Calculated properties

At the G₀W₀@r²SCAN (with r²SCAN's spin-orbit coupling added) level, Al2GeTe [I-42d] shows a computed minimum direct gap minus fundamental gap from G0W0 with spin-orbit coupling of 0.00 eV.
According to G₀W₀@r²SCAN (with r²SCAN's spin-orbit coupling added), NaInTe2 [I4/mcm] has a computed minimum direct gap minus fundamental gap from G0W0 with spin-orbit coupling of 0.27 eV.